First-principles data

Calculations on tetragonal VRuCoAl in P4mm, No. 99 (on the lattice of VRuCoGa) with PBEsol yield a net magnetization of 0.2 μB per atom.

Calculations on orthorhombic LaZrAgN in Cmcm, No. 63 with vdW-DF-C09 yield a theoretical VBM–CBM gap of 0.0 eV.

Calculations on rhombohedral Na₂ZrSeO₆ in R-3, No. 148 (on the lattice of Na2ZrTeO6) with PBEsol yield an incompressibility of 103 GPa.

Calculations on tetragonal SrZnBiSb in I4/mmm, No. 139 with r²SCAN yield a cell volume per atom of 29 Å3/atom.